Within r2SCAN, the (0001) surface of hcp Tc (space group P63/mmc) is found to have a surface energy γ of 2.34 J/m².

monoclinic Nb15IrC8 (space group Cm) was studied in PBEsol, where its shear modulus of elasticity equals 116 GPa and its E equals 299 GPa.

La2Pd2O7 (space group Fd-3m) was studied in HSE06, where its calculated Eg (direct) equals 2.53 eV and its calculated fundamental gap including spin–orbit effects equals 2.03 eV.

Within r2SCAN, a (31-1)-oriented monoclinic HfSi2O6 surface (space group C2/c) is found to have a surface energy γ of 1.34 J/m².